First-principles data

rev-vdW-DF2 gives SiHCl3* → SiCl3* + H* on Si-terminated C54-TiSi2(111) with 17.6 Ti/nm² preadsorbed (1.36 nm² cell) (remark: this method missed its lab check on clean surfaces' barriers; the program warned about an electronic state; no saddle, as the path falls straight to the products; a reactant or product has no intact minimum; further bonds break past the saddle) a barrier along the proposed path, relative to the gas-phase reactant of -0.45 eV.

rev-vdW-DF2 predicts that the reaction AlH2(Cp)* → AlH2* + (Cp)* on Al-terminated NiAl(100) (remark: this method missed its lab check; the barrier may be far too high, as the top wasn't joined to the reactant; no saddle, as the path falls straight to the products) has a barrier along the proposed path, relative to the gas-phase reactant of -2.97 eV.